Calculated properties

Compound	Symmetry	Case	Functional	DOS near E_F (about ±0.2 eV) [states/eV per atom]
Ti-Mo compound Ti3Mo5	P4/mmm	(110) biaxial strain, ε_∥ = +2.4%, ε_⊥ = 0	DFT-LDA	1.155